Computed values

Within HSE, Ag2 Cl4 Cu1 Li1 (Pmn21) is found to have a calculated bandgap of 2.79 eV.

Within r²SCAN, ScMg5In6 (Immm) is found to have a ρλ figure of merit along the worst transport axis of 13.7 ×10⁻¹⁶ Ω m².

Within r²SCAN, Ca2 Co1 N1 Zn1 (P4/mmm) is found to have a CIELAB lightness L* of 73, an a* of 0.00, a CIELAB yellow-blue coordinate b* of 3 and a CIELAB chroma C* of 3.

Ag3 Al1 La2 (Cm) was studied in r²SCAN, where its CIELAB lightness L* equals 81, its a* equals 0.00, its CIELAB yellow-blue coordinate b* equals 8 and its CIELAB chroma C* equals 8.